[DFT (r2SCAN)] LiAlC (space group P4/nmm, #129), ISPIN = 1: formation energy = -0.18 eV per atom
[DFT (r2SCAN)] TlAuSe2 (space group Cmcm, #63): formation energy = -0.20 eV per atom
[r2SCAN+rVV10] BaGa2Si2Se8 (space group P422, #89): formation energy = -0.88 eV per atom
[DFT (r2SCAN)] Ti3V2Ge3 (space group P6_3/mcm, #193): formation energy = -0.68 eV per atom